[DFT (r2SCAN)] cubic ZnS, Sc_Zn defect: shortest Sc–S separation, defect charge 0 = 2.50 angstrom, displacement of Sc from the lattice site in charge state 0 = 0.05 angstrom
[r²SCAN on r²SCAN+rVV10 geometries] bare Ta(110) surface, C atom (in C2H4; bonded to 3 H and C) of reacted GaEt3 (split into C2H5Ga (on Ta), C2H5 (on Ta), C2H4 (on Ta) and H (on Ta)), coverage 0.81 per nm² (remark: other products may be lower): Q_Bader of C (ground state) = -0.06 e, Bader atomic charge q(C) in the core-hole final state, hole charge counted = -1.10 e, core-hole-induced increase in the adsorbate's Bader electron count (overestimates CT) = 0.66
[rev-vdW-DF2 with HSE06 band edges] cubic ordered Ga0.875Al0.125As (space group F-43m), bismuth dopant on an aluminum site, ordered alloy, chemical potentials referenced to the elemental phases (remark: not checked against measurements): formation energy for E_F in the middle of the band gap = 2.81 eV, ground-state defect charge for E_F − E_V = E_g/2 = 1 e
[DD-PBE0 on r²SCAN+rVV10 geometries] a (001) superlattice of anatase TiO2 and ZrO2, 2 and 1 cation planes in turn, stress-free, space group C2/c (remark: not checked against measurements): calculated band gap = 4.0 eV
[DFT (r2SCAN)] diamond-cubic Ge (space group Fd-3m), In_Ge-F_i, at the measured lattice, charge 0, atom: In with 1 F at 2.14 Å and 3 Ge at 2.52 to 2.53 Å, part of the defect: QTAIM atomic charge of In in the ground state = 0.64 e
[ωB97M-V//r²SCAN+rVV10] HBr adsorbed on the hydroxylated (0001) surface of α-Al2O3 carrying 5.1 terminal and 5.1 bridging OH per nm², coverage 0.73 per nm², intact (remark: not checked against measurements; at best metastable, as a reacted form is lower in r2SCAN+rVV10): adsorption energy E_ads (negative = exothermic) = -0.27 eV
[HSE06 ΔSCF on r²SCAN geometries] zinc-blende CdTe (space group F-43m), Te on Cd's site, charge 0, atom: Te with 3 Te at 2.94 Å, part of the defect (remark: such values missed their lab check, which had only other elements): ΔBE(Te 3d) vs. defect-free bulk = 0.76 eV
[r²SCAN+rVV10] halite-type GaN with dysprosium replacing 4.17% of the host cations, stress-free, one quasi-random Ga46Dy2N48 cell (remark: this method missed its lab check): ΔE relative to wurtzite = 825.3 meV per formula unit
[transition-state theory on HSE06-D3(BJ)//r²SCAN+rVV10] β-phase Si3N4 (0001) surface functionalized with NH2 at 6.0 groups/nm² and NH at 6.0 groups/nm², etch step (*N)SiF3 + Cl2(g) → *NCl + SiClF3(g) (Cl2 breaking the last Si-N back bond; once the site has reacted with 2 HF; the site also has a dative bond), 1.50 nm² cell (remark: r2SCAN+rVV10 missed its lab check on barriers; a higher saddle may lie on the way; a lower path may exist; other bonds change too; the reference surface relaxed to a lower form): decadic logarithm of the barrier-crossing frequency per vacant site in s⁻¹ from the gas at 1 Torr and 25 °C = -15.8, decadic logarithm of the barrier-crossing frequency per vacant site in s⁻¹ from the gas at 1 Torr and 250 °C = -8.1, decadic logarithm of the barrier-crossing frequency per vacant site in s⁻¹ from the gas at 1 Torr and 600 °C = -3.9, log₁₀ of the surface reaction rate constant k (s⁻¹) from the adsorbed state at 25 °C = -11.8, log₁₀ of the surface reaction rate constant k (s⁻¹) from the adsorbed state at 250 °C = -1.7, log₁₀ of the surface reaction rate constant k (s⁻¹) from the adsorbed state at 600 °C = 3.7
[RPBE//r²SCAN+rVV10] otherwise H-terminated GaN(0001)-(2×2) with N adatoms, reaction OH* + H* → H2O(g) (recombinative desorption) at an adatom and the nearest rest atom (N-H and Ga-OH), 1.05 nm² cell (remark: not checked against measurements; other bonds change too): reaction energy ΔE_r to the isolated products = 2.85 eV, energy change of reaction up to the adsorbed products = 0.00 eV, energy required to desorb the gaseous product = 2.85 eV
[r²SCAN with half a core hole] non-crystalline Ga-Zn oxide of metal composition Ga:Zn = 1:1, O atom (neighbours Ga at 1.81 Å (which has 4 O), Ga at 1.85 Å (4 O), Zn at 1.98 Å (5 O)), defect-free, quenched sample 1, 1 eV broadening, energy scale calibrated to ZnO's measured peak (remark: such values missed their lab check; a learned potential made the glass): photon energy at which the O K-edge absorption cross section first reaches 0.25 Mb = 532.61 eV, O K-edge XAS intensity-weighted average energy (IWAE, 528–548 eV) = 539.13 eV, oxygen K-edge absorption peak energy (1st of 3 peaks) = 536.9 eV, absorption peak position E_peak at the O K edge (peak 2 of 3) = 540.2 eV, energy of the 3rd of 3 peaks in the O K-edge XAS spectrum = 545.4 eV
[optB88-vdW//rev-vdW-DF2] the reaction CO2* → CO* + O* on Al-terminated RuAl(100) precovered with 11.2 CO per nm², 1.07 nm² cell (remark: the same calculation in rev-vdW-DF2 missed its lab check on clean surfaces' barriers; the layer rearranges into a higher form than its reference, and a lower one may exist; it binds differently on the clean surface): transition-state destabilization relative to the clean surface, both energies referenced to the gas (positive = less stable) = 1.71 eV
[PBEsol on HSE06 geometries] monoclinic HfO2 (space group P21/c), Rh on Hf's site, charge +2, spin 3/2, about C1 symmetry, nucleus: Hf with 7 O at 2.02 to 2.27 Å, 3.88 Å from the atom with the most spin (remark: a lower, rearranged state exists): Voronoi atomic spin population ρ = -0.004 electrons
[r²SCAN ΔSCF on HSE06 geometries] monoclinic HfO2(001) on amorphous SiO2, O atom (bonded to 4 Hf at 2.08 to 2.29 Å; 2.5 Å from the defect's centre; 2.5 Å into the monoclinic HfO2 from the interface) at an O vacancy (charge 0; 3.4 Å into the monoclinic HfO2 from the interface) in a stack (remark: atoms' shifts narrowly missed their lab check; one small model of the interface): O 1s XPS chemical shift from the mean line inside the monoclinic HfO2 layer of the defect-free stack = 0.55 eV
[DFT (r2SCAN)] B4 ZnO, Si_Zn-Sn_Zn, charge +2, Cs symmetry, local vibrational mode: the 6th highest of 6, mostly of atoms other than the defect's Si, in a phonon gap (remark: its lab check passed, but had no case like this): isotopic shift Δν in the harmonic approximation (³⁰Si relative to ²⁸Si at the Si atom of the defect) = -0.9 1/cm
[DD-PBE0 on HSE06 geometries] diamond cubic Si (space group Fd-3m), Sn on Si's site next to interstitial Cr, charge +1, spin 5/2, about C2v symmetry, nucleus: Sn with 4 Si at 2.52 to 2.61 Å and 1 Cr at 2.84 Å, part of the defect, 2.84 Å from the atom with the most spin (remark: the isotropic part lacks core polarization): a_iso(¹¹⁹Sn) = 25.6 MHz, anisotropic ¹¹⁹Sn hyperfine coupling constant b (A∥ = a + 2b) = -15.6 MHz
[DD-r²SCAN] wurtzite AlN (space group P63mc), B on Al's site next to a vacancy of N, net spin 0 μB at charge +1 and 1 μB at charge 0 (remark: such barriers missed their lab check, and real ones can be far lower): classical barrier for electron capture at charge state +1 (configuration-coordinate diagram) = 0.30 eV, non-radiative electron-capture barrier by Marcus theory, starting from charge state +1 = 0.08 eV
[rev-vdW-DF2] clean nickel (111) surface, ordered monolayer of the phosphonic acid C8H19O3P (R-PO(OH)2 → RPO3* + H2, R = octyl), 4.81 molecules per nm², 1 per cell (remark: this kind of calculation missed its lab check; such tilts were far too large): cant angle of the chains from the surface normal = 37 deg
[DD-RSH-CAM] Ge4 S1 Se3 (space group P-1), Ca_Ge defect, an ordered alloy, on the 2i site with 1 S + 2 Se neighbours at a mean 2.53 Å: only stable charge state = 0.00 e
[DD-PBE0] an O vacancy holding one H in amorphous In-Ga-Sn-Zn oxide (In:Ga:Sn:Zn = 2:1:1:2), mean over sites (remark: a learned potential made the glass; not checked against measurements): smallest activation energy for an elementary H jump between metal cations, charge state +1 = 1.52 eV
[DFT (r2SCAN)] InAlP2 (P-4m2) with Be on 3.12% of the In sites (3.4×10²⁰ cm⁻³), ordered alloy, periodic array of neutral dopants, at the undoped r2SCAN lattice, no spin-orbit coupling (remark: the same calculation in HSE06 missed its lab check): optical effective mass of the valence-band holes = 0.596 m0, plasma energy E_p without background dielectric screening = 0.887 eV
[rev-vdW-DF2] Q³ α-cristobalite SiO2(101) surface (4.9 SiOH nm⁻²), band of the antisymmetric O-C stretch of CH bonded to two O (one mode per cell) at the reacting site after the step O-HfCl3* + HCOOH → O-HfCl2(O2CH)* + HCl (earlier: HfCl4 binds at O-H and loses Cl as HCl), 1.6 nm² cell (remark: not checked against measurements; the product may have lower forms): surface-normal component of the infrared intensity per cell = 68 km/mol
[optB88-vdW//rev-vdW-DF2] surface reaction SiH4_ad → SiH3_ad + H_ad on Si-terminated WSi2(112) (tetragonal phase) in the presence of 16.9 coadsorbed F per nm², 1.24 nm² cell (remark: the same calculation in rev-vdW-DF2 missed its lab check on clean surfaces' barriers; the surface itself rearranges; the layer rearranges into a lower form than its reference; the layer rearranges into a higher form than its reference, and a lower one may exist; the layer has a lower arrangement that the search missed; may include a further rebuilding of the surface): reverse E_a relative to isolated adsorbed products = 1.50 eV
[PBEsol + non-self-consistent spin-orbit coupling on rescaled r²SCAN geometries] platinum silicide Pt2Si (space group I4/mmm), substrate-free layer, 0.2 nm thick, parallel to the (112) plane, 1 atomic layer: g(E_F), electronic density of states per atom at the Fermi level = 1.03 states/(eV atom)
[DFT (r2SCAN)] non-crystalline In-Zn oxide of metal composition In:Zn = 1:3, O atom (bonded to 2 In and 2 Zn; 3.39 Å from the defect) at an O vacancy (charge 0; the missing O was bonded to 2 In and 2 Zn; nearest metals In at 1.5 Å, In at 2.0 Å, Zn at 2.5 Å, Zn at 2.9 Å and Zn at 3.0 Å) (remark: such values missed their lab check; a learned potential made the glass; includes a lasting rearrangement of the glass): NQCC C_Q for ¹⁷O = 4.38 MHz, asymmetry parameter η of the electric field gradient tensor = 0.27
[DFT (r2SCAN)] β-Ga2O3 (space group C2/m), Rh on Ga's site, on the Ga site with 6 O neighbours at a mean 2.00 Å, net spin 1 μB at charge +1 and 0 μB at charge 0 (remark: such energies were too low in their lab check): vertical emission energy for recombination of a conduction band electron with the defect in charge state +1 = 1.35 eV, vertical photoionization energy for electron emission from charge state 0 = 2.70 eV
[optB88-vdW//rev-vdW-DF2] CH3CH2OH on Cl-precovered Mo(110) (8.0 Cl/nm²), 1.12 nm² cell (remark: the same calculation in rev-vdW-DF2 missed its lab check on clean surfaces): E_ads (negative if bound) = -0.70 eV, adsorption energy relative to that on the clean surface (positive = destabilized) = 0.26 eV
[HISS] oxygen at an interstitial site near the junction of monoclinic-phase ZrO2(001) and amorphous SiO2, 3.6 Å into the monoclinic ZrO2 from interface 1, bonded to 1 O + 3 Zr at charge +2, bonded to 3 Zr at charge -2 (remark: one site in one model; the defect moves or rebonds away from this site; its depth differs with its charge; the same calculation in HSE06 missed its lab check): thermodynamic transition level ε(+2/0) referenced to the valence band maximum of monoclinic ZrO2 = 2.02 eV
[DFT (r2SCAN)] non-crystalline Ga-Zn oxide of metal composition Ga:Zn = 2:1, O atom (bonded to 3 Ga; to 2 Ga and 1 Zn without the defect; 1.71 Å from the defect) at interstitial H (charge -1; as a hydroxyl; nearest metals Ga at 2.4 Å, Ga at 2.4 Å, Ga at 2.6 Å, Ga at 2.9 Å and Ga at 3.0 Å) (remark: not checked against measurements; a learned potential made the glass; metals trap two of the electrons; includes a lasting rearrangement of the glass; without the cell's charged background, about 0.2 eV higher per unit of positive charge; with the core hole its sign may differ): initial-state chemical shift of the O 1s binding energy from its mean in the defect-free film = -0.09 eV, change in the atom's initial-state O 1s binding energy on introducing the defect = -0.54 eV
[r²SCAN on r²SCAN+rVV10 geometries] GeS2 (amorphous), reaction Ge-S + H2 → Ge-H + H-S of one molecule with one Ge-S bond, at one 2.25 Å bond picked for a low transition state, with the attacked Ge bonded to 4 S, and the leaving S to 2 Ge at an angle of 104° to the bond (remark: barely checked against measurements; a learned potential made the glass; other bonds change too; probably about 0.2 eV too low, to judge by coupled cluster on molecules; the highest of 2 saddles; the molecule is no longer intact at the start; a higher saddle may lie on the way): activation energy E_a from the lowest-energy pre-reaction state at the bond = 0.81 eV
[DFT (r2SCAN)] amorphous InGaZnO_x (In/Ga/Zn molar ratio 3/2/1), O atom (bonded to 1 In and 2 Ga; 2.78 Å from the defect) at an O vacancy holding two H (charge 0; as two H on metals; the missing O was bonded to 2 In and 2 Ga; nearest metals Ga at 1.6 Å, Ga at 1.9 Å, In at 2.9 Å, In at 3.4 Å and In at 3.5 Å) (remark: not checked against measurements; a learned potential made the glass; includes a lasting rearrangement of the glass; with the core hole its sign may differ): initial-state chemical shift of the O 1s binding energy from its mean in the defect-free film = 0.08 eV, change in the atom's initial-state O 1s binding energy on introducing the defect = -0.06 eV
[LAK on r²SCAN geometries] amorphous InGaZnO_x (In/Ga/Zn molar ratio 2/1/1), O atom (bonded to 2 In and 1 Ga; to 2 In and 2 Ga without the defect; 3.82 Å from the defect) at an O vacancy (charge +2; the missing O was bonded to 1 In, 2 Ga and 1 Zn; nearest metals Ga at 2.1 Å, Ga at 2.3 Å, In at 2.7 Å, Ga at 3.0 Å and Zn at 3.0 Å) (remark: such values missed their lab check; a learned potential made the glass; includes a lasting rearrangement of the glass): NQCC C_Q for ¹⁷O = 2.70 MHz